| compound | symmetry | system | theory | result |
|---|---|---|---|---|
| CsMg2BiSe | Cmcm | (010) face | r2SCAN+rVV10 | ionization potential 2.3 eV |
| BaW2O6 | C2/m | - | Boltzmann equation in r2SCAN+U | share of the lattice thermal conductivity that is tunnelling between modes in r2SCAN+U at 300 K 6 %; mean width of the phonons, as a share of their frequency, in r2SCAN+U at 300 K 2.3 % |
| Ca3WO6 | R3 | - | r2SCAN+U | density 4.98 g/cm³; energy above competing phases 30 meV/atom |
| Ag2ZnSnTeS3 | Cm | - | r2SCAN+rVV10 | formation energy -0.4 eV/atom |